First-principles data

r2SCAN+rVV10 shifted to the HSE06 gap gives C10H10Br2Cl4CuN2 (C2/c) a refractive index at long wavelengths of 1.74, an electronic permittivity of 3.02, a refractive index at 589 nm of 1.78, a birefringence at long wavelengths of 0.087, a birefringence at 589 nm of 0.097 and a Abbe number of 23.

r²SCAN predicts that LaCl2F (C2/c) has a mean electron effective mass of 27.00 electron masses.

r²SCAN predicts that Ca2NiPd3Ge4 (P-4m2) has a mean Bader basin volume (Ca) of 13.8 Å³, a mean Bader basin volume (Ni) of 15.6 Å³, a mean Bader basin volume (Pd) of 21.5 Å³ and a mean Bader basin volume (Ge) of 18.7 Å³.

r²SCAN gives La5Si3 (P6_3/mcm) an electrons outside the atoms per formula unit of 0.09.

r2SCAN with spin–orbit coupling predicts that NbSeI (R3m) has a spin magnetisation of 0.07 T.

r²SCAN gives strontium aluminum tantalate (Sr2AlTaO6) (P4/mmm) a mean Bader basin volume (Sr) of 15.5 Å³, a mean Bader basin volume (Al) of 3.3 Å³, a mean Bader basin volume (Ta) of 8.6 Å³ and a mean Bader basin volume (O) of 12.9 Å³.

r²SCAN predicts that La2GeTaN5 (Cmc2_1) has an energy above hull of 74 meV/atom, a cohesive energy of 6.04 eV/atom, a density of 8.02 g/cm³ and a formation energy with spin-orbit coupling of -1.190 eV/atom.

r2SCAN+rVV10 gives C9H13AgBr2N4S (P-1) an electron mass (at 12° from [01−1]) of 4.9 m_e, an electron mass (at 9° from the normal to the bc plane) of 13 m_e and an electron mass (at 13° from [011]) of 27 m_e.

r2SCAN+rVV10 gives NpPu2Cl8 (C2/m) a formation energy of -2.32 eV per atom.

r²SCAN gives CuPtRhS4 (Imma) a shear modulus of 51.7 GPa, a Young's modulus of 135 GPa, a Poisson ratio of 0.31, a density of 6.73 g/cm³, a hydrostatic bulk modulus of 116 GPa and a universal anisotropy index of 0.02.

r²SCAN predicts that Pd5Pt2Cu (I4/mmm) has an absorption of a small sphere in water (400 to 700 nm) of 14 μm²/μm³ and an absorption of a small sphere in water (700 to 1350 nm) of 2.4 μm²/μm³.

r²SCAN predicts that Ca3Co3N5 (P-1) has an elastic constant (C44) of 57.2 GPa, an elastic constant (C55) of 58.5 GPa, an elastic constant (C66) of 63.8 GPa, an elastic constant (C14) of -10.9 GPa, an elastic constant (C15) of -2.7 GPa and an elastic constant (C16) of -2.2 GPa.

r²SCAN predicts that Ca2Zn17 (R-3m) has a volume of 15.8 Å³ per atom.

r²SCAN gives HfZr6Zn (Pm-3) a reflectance (450 nm) of 58 %, a reflectance (550 nm) of 64 %, a reflectance (633 nm) of 64 % and a reflectance (650 nm) of 64 %.

r²SCAN gives Zr5Fe2Au (I4/mcm) a sizes of spin moments (with spin-orbit coupling, Fe) of 2.03 μB.

r2SCAN+rVV10 gives BaAg2SiSe2S2 (Fmm2) a nearest neighbours (Si–S) of 2.12 Å, a nearest neighbours (Si–Se) of 2.28 Å, a nearest neighbours (Ag–S) of 2.64 Å and a nearest neighbours (Ba–S) of 3.29 Å.

r²SCAN gives Sr9Sn3N2 (P-3m1) a net spin moment (with spin-orbit coupling) of 0.84 μB per formula unit.

r²SCAN predicts that SrMg2Ag2In (P-3m1) has a bulk modulus of 41 GPa.

r2SCAN+U predicts that La2NiRuO6 (P21/c) has an effective density of valence states at 300 K of 1.2e+20 per cm³, a distance to the next valence band of its spin of 0.13 eV and a distance to the valence top of the other spin of 0.52 eV.

r2SCAN+rVV10 predicts that C6H8Cl3NO (P21/c) has an electron mass (along b) of 1.4 m_e and an electron mass (along a) of 5.2 m_e.

r²SCAN gives MgTiCo2 (P4/mmm) a field gradient Vzz (Mg) of -0.16 ×10²¹ V/m², a field gradient's asymmetry (Mg) of 0.00, a quadrupole coupling size (Mg) of 0.769 MHz, a highest NQR line (Mg) of 0.231 MHz, a field gradient Vzz (Ti) of 2.86 ×10²¹ V/m² and a field gradient's asymmetry (Ti) of 0.00.

r²SCAN predicts that Sc2Cu3Ag (P4mm) has a mean Bader charge (Sc) of 1.54 e, a mean Bader charge (Cu) of -0.74 e and a mean Bader charge (Ag) of -0.85 e.

r²SCAN gives Ta2Ni2Ga (Cmmm) a calculated band gap with spin-orbit coupling of 0.00 eV.

r²SCAN predicts that MgCrRh2 (Fm-3m) has a net magnetic moment of 0.00 μB per atom.